Compound & Case & Functional & Remark & Result \\
\hline
gaseous B(CH2tBu)Cl2 & name: dichloro(neopentyl)borane & r²SCAN-D4//ωB97X-D3(BJ) & - & IE_ad 9.42 eV \\
free-standing slab model of the anatase (I41/amd) TiO$_2$ (101) surface containing 4 cation layers & 2×1 cell, with 1 × (O replaced by 2 F) on each face per 39 Å² cell & one-shot HSE06 on r²SCAN+rVV10 orbitals and geometries & not checked against measurements; one-shot gaps come out too wide in this compound; the k-mesh can miss a band edge & electron affinity E$_{vac}$ − E$_C$ (avg. of both sides) 5.22 eV; theoretical VBM–CBM gap (counting any surface states) 4.30 eV \\